At the r²SCAN+rVV10//rev-vdW-DF2 level, decomposition of Si₃H₈* to SiH₃SiH₂SiH₂* + H* on Ni/Si-terminated NiSi(111) preloaded with 1.9 (Cp)/nm² (1.54 nm² surface supercell) (remark: the same calculation in rev-vdW-DF2 missed its lab check on clean surfaces' barriers; getting through the layer probably has a higher barrier; the clean surface's cell may differ in width; the top lies below the separated reactants or products) shows an energy of the transition state less that on the clean surface, both relative to the gas of 0.23 eV.